First-principles data

GGA-PBEsol gives monoclinic Sn5CdO6 (space group Cm, monoclinic) a mass per unit volume of 6.645 g/cc, an average nearest-neighbor distance of 2.158 Å, a cell length a of 15.38 Å, a lattice constant b of 3.830 Å, a length of lattice vector c of 6.859 Å and an angle β between the conventional lattice vectors a and c of 97.24 degrees.